Calculated properties

[HSE] Zn2In3 (P-3m1): formation energy = 0.09 eV atom⁻¹
[SevenNet-0+D3(BJ) (machine-learned potential)] Al2Sn3SiO11 (P1): formation energy = -2.09 eV atom⁻¹
[BEEF-vdW] Zr4AuSnC2 (P-6m2): formation energy = -0.76 eV atom⁻¹
[rev-vdW-DF2] Hg3S2Se (C2/c): formation energy = -0.17 eV atom⁻¹
[r²SCAN] Sc2S (P6_3mc): formation energy = -1.41 eV atom⁻¹
[r2SCAN+rVV10] MnNi2 (C2/m) (remark: not the ground state): formation energy = -0.20 eV atom⁻¹
[GGA-PBEsol] Zr3CoNi2Zn3 (P-62m): formation energy = -0.40 eV atom⁻¹
[r²SCAN] HgZnSSe (Pmm2): formation energy = -0.56 eV atom⁻¹
[GGA-PBEsol] RbLiCdF6 (P312): formation energy = -1.91 eV atom⁻¹
[r²SCAN] Fr2CuAgO4 (Amm2): formation energy = -0.91 eV atom⁻¹
[r²SCAN] Pt3Ni2 (C2/m): formation energy = -0.09 eV atom⁻¹
[SevenNet-l3i5 (machine-learned potential)] V2Pd5Pt (I4/mmm) (remark: not the ground state): formation energy = -0.28 eV atom⁻¹